Compound	Symmetry	System	Theory	Remark	Result	measured
delafossite copper aluminum oxide	R-3m	ε_biax = +2% in the (10-10) plane	DFT (r2SCAN)	-	out-of-plane strain normal to (10-10) -1.023 %	-
W2Mo2S7Se	P3m1	ε_biax = -1.5% in the (0001) plane	SCAN+rVV10	-	average of the two in-plane principal stresses (tension taken as positive) -4.520 GPa	-
sulfur	Cmcm	at a pressure of 2 GPa	DFT (LDA)	without LO-TO splitting	highest phonon wavenumber at q = 0 (without LO–TO splitting) 714 cm-1	S (orthorhombic (rhombic), Fddd) at ambient pressure: highest zone-centre phonon 473 cm⁻¹ (polycrystal, 300 K, Raman-active Ag internal mode, Raman scattering)
Pb3Ge5	Amm2	+2.25% biaxial strain in the (010) plane, other dimensions held	DFT (PBEsol)	-	DOS within ~0.2 eV of E_F 0.251 states/eV per atom; E_strain 8.688 meV/atom; average of the two in-plane principal stresses (tension taken as positive) 1.917 GPa	-
Cd2Sn2As2BiSb	C2	ε_[100] = +2.4%, uniaxial	hybrid DFT (HSE06)	doubtful: the gap is so narrow that the bands may be crossed or inverted	calculated smallest direct gap 0.089 eV	-
BiInO2S	P4mm	-	DFT (r2SCAN)	-	static relative permittivity 54	-
SnSi3O8	Pmmm	-	mBJ	-	hole effective mass m_h* harmonically averaged over directions 1.661 m0	-
RbBeBr2Cl	Cmc21	-	DD-RSH-CAM	-	calculated band gap E_g 7.8 eV	-
AuBiS2	R-3m	-	hybrid DFT (HSE06)	-	calculated band gap E_g 1.3 eV	-
Ti5In	P-62m	-	DFT (r2SCAN)	-	DOS within ~0.2 eV of E_F 0.820 states/eV per atom	-
In5As2Sb3	R-3m	-	HSE12	-	V/N 26 A^3/atom	-
Cd2Be2S3Se	R3m	ε_[1-100] = -1.5%, uniaxial	MACE-MPA-0 (machine-learned potential)	-	V/N 21 A^3/atom	-
ScGaAlN3	Imm2	ε_[010] = +0.75%, uniaxial	DFT (r2SCAN)	-	lowest optical phonon frequency at Γ (imaginary shown as negative) 84.27 cm-1	-
manganese orthovanadate	P-1	-	hybrid DFT (HSE06)	-	ΔH_f -2.3 eV/atom	-
Be3ZnSe4	P-43m	-	DFT (PBEsol)	doubtful: two programs disagree under PBEsol	lattice thermal conductivity at 300 K, averaged over x, y and z 28.74 W/(m·K); average κ_L at 300 K (isotopically pure) 33.11 W/(m·K)	-
Ba2Mg3Ag	R-3m	-	rVV10	-	DOS within ~0.2 eV of E_F 0.949 states/eV per atom	-
1T-MnSe2	P-3m1	+2.25% biaxial strain in the (0001) plane	optB86b-vdW	-	net magnetization 1.0 μB per atom	MnSe2 (P-3m1): saturation moment per atom 1.3 μB (monolayer, film, approximate, MBE-grown on GaSe-seeded GaAs)
Sr2K2NiO2Te2	I4/mmm	-	PBEsol+U	not the ground state	largest local magnetic moment (spin contribution) 1.755 Bohr magnetons	-
ZrRhPdPt	Pmmm	-	r2SCAN+SOC	-	V/N 16 A^3/atom	-
Sr3CaN4H2	P1	-	DFT (PBEsol)	-	bulk elastic modulus 44 GPa	-
Al3PAsSb	Cm	[010], [001] shear strain component = +6.75%	DFT (PBEsol)	without LO-TO splitting	highest phonon wavenumber at q = 0 (without LO–TO splitting) 414 cm-1	-
TiRhAs	F-43m	ε_[111] = +2%, uniaxial	evGW@r2SCAN	-	calculated smallest direct gap 1.797 eV	-
NaLiAg2HfS4	P-42m	ε_biax = -1% in the (001) plane	DFT (r2SCAN)	-	V/N 24 A^3/atom	-
LuCoC2	Amm2	[001], [010] shear strain component = +2.25%	DFT (LDA)	doubtful	Fermi-surface average of v_F 2.516 10⁵ m/s	-